Calculated properties

Calculations on planar-constrained hexagonal h-AlN with 16.7% of the cations replaced by Gd (ε$_{xx}$ = ε$_{yy}$ = +1% referred to the wurtzite phase's (0001) plane, one SQS realization, Al$_{40}$Gd$_{8}$N$_{48}$) with r2SCAN (remark: not checked against measurements) yield a cell length a of 3.265 Å and a cell parameter c of 4.710 Å.
With LDA, we obtain for cubic rocksalt (B1) AlN with zinc and tungsten substituting 25% and 8.33% of the cations, respectively (zero stress, one Al$_{32}$Zn$_{12}$W$_{4}$N$_{48}$ special quasirandom structure (SQS)) (remark: not checked against measurements) a cell length a of 4.116 Å.